{"formula": "Tl2BaS2", "sg": "R-3m", "xc": "r2SCAN+rVV10", "hull distance [meV per atom]": 4, "cohesive energy [eV/atom]": 3.84, "density [g cm⁻³]": 6.56, "formation energy per atom including spin-orbit coupling [eV/atom]": -1.181}